First-principles data

PBE+D3(BJ) run on PbCaF4 in R-3m finished: bulk modulus B0 = 72 GPa
DFT-PBEsol run on Ag2CuIn in P3m1, biaxially strained by +1.5% in the (0001) plane (remark: doubtful: the k-mesh, or the interpolation on it, may be too coarse) finished: density of states within about 0.2 eV of the Fermi energy = 0.310 states/eV per atom
DFT (LDA) run on Hf2CAl in Imm2 finished: density of states within about 0.2 eV of the Fermi energy = 0.609 states/eV per atom, mean Fermi velocity ⟨vF⟩ = 2.875 10⁵ m/s
DFT (r2SCAN) run on ordered Ta0.5Nb0.5As0.5P0.5 in Pmm2, biaxially strained by +0.75% in the (001) plane finished: ΔE vs. the undeformed cell = 2.040 meV/atom, mean biaxial stress (tension positive) = 2.774 GPa